First-principles data

trigonal ordered WSe$_{1.25}$Te$_{0.75}$ in P3m1 / rev-vdW-DF2 (remark: doubtful: the gap is so narrow that the bands may be crossed or inverted) / theoretical band gap: 0.1 eV
tetragonal Ga4 Pd3 Sr2 Zn1 in P$\bar{4}$m2 / DFT-HSE06 / theoretical band gap: 0.0 eV
cubic potassium hexaboride (KB$_{6}$) in Pm$\bar{3}$m / DFT (LDA) / density of states within about 0.2 eV of the Fermi level: 0.243 states/eV per atom / shear modulus (Hill average): 106.8 GPa / Young's modulus (Hill average): 255.9 GPa / elastic constant C11: 352.3 GPa / elastic constant C12: 35.81 GPa / elastic constant C44: 81.70 GPa
trigonal B1 Ga1 N1 Sb1 in P3m1 / PET-OMAD-S (machine-learned potential) (remark: doubtful: it includes the strain energy of another functional's geometry) / energy of formation: 0.1 eV/atom
monoclinic ordered Cs$_{1.5}$Rb$_{0.25}$K$_{0.25}$AuP in Cm / DFT-HSE06 / theoretical band gap: 1.3 eV
trigonal ordered KTaSe$_{1.5}$S$_{0.5}$ in P3m1 / DFT (LDA) / theoretical smallest direct gap: 1.148 eV
rhombohedral Co1 Pd1 in R$\bar{3}$m / DFT-PBEsol / volume: 13 Å³/atom
rhombohedral strontium fluorotitanate (SrTiF$_{6}$) in R$\bar{3}$m, lattice fixed to that of SrCrF$_{6}$ / DFT-HSE06 / theoretical smallest direct gap: 6.743 eV
hexagonal Al3 Pt1 Ti2 in P6$_{3}$/mmc / DFT-HSE06 (remark: doubtful) / net moment: 0.4 μB/atom
Zr4N in Pm-3m / WC / density of states within about 0.2 eV of the Fermi level: 0.792 states/eV per atom
C28H18P6 in P-1 / r2SCAN+D3(BJ) / energy of formation: 0.2 eV/atom
IrNi3Ge2 in P3m1 / DFT-r2SCAN (remark: doubtful: it includes the strain energy of another functional's geometry) / energy of formation: -0.2 eV/atom
rhombohedral Al7 As2 P2 Sb3 in R3m / DFT-r2SCAN / mean electron mass: 0.36 m_e
rhombohedral Cr1 F6 Tl1 in R$\bar{3}$ / DFT-HSE06 / theoretical band gap: 3.3 eV
monoclinic Co1 Fe2 Pd3 in Cm / BEEF-vdW / theoretical band gap: 0.0 eV
tetragonal Cr1 Pt3 Si4 Y2 in P$\bar{4}$m2 / PBEsol+DMFT / largest lasting moment of a d shell in the paramagnet: 2.811 μB / largest instantaneous moment of a d shell: 3.229 μB
tetragonal Au5 Sr1 Zn1 in I$\bar{4}$m2 / TASK (remark: doubtful: the k-mesh, or the interpolation on it, may be too coarse) / density of states within about 0.2 eV of the Fermi level: 0.309 states/eV per atom
NiMoCl6 in R-3 / PBEsol+DMFT / largest lasting moment of a d shell in the paramagnet: 1.854 μB / largest instantaneous moment of a d shell: 2.316 μB
tetragonal Br1 Ca2 Fe1 O3 in P4/nmm / r2SCAN+D3(BJ) (remark: not the ground state) / energy of formation: -2.6 eV/atom
delta-hafnium(III) nitride / DFT-PBEsol / energy of formation: -1.9 eV/atom; vs experiment: formation enthalpy -373.6 kJ/mol (cubic, 298 K)
orthorhombic Co1 Pt5 in Cmmm / EAM (force field) / bulk modulus: 287 GPa
beta-NaFeO2-type zinc germanium dinitride / optB88-vdW / theoretical smallest direct gap: 1.904 eV; vs experiment: band gap 3.3 eV (approximate value)
tetragonal S4 Si1 Zr1 in I4$_{1}$/a / LAK (remark: doubtful: it includes the strain energy of another functional's geometry) / energy of formation: -1.1 eV/atom
trigonal Se2 Te4 Zr3 in P$\bar{3}$m1, -1.5% biaxial strain parallel to (0001) / r2SCAN+D3(BJ) / strain normal to the (0001) plane: 0.757 %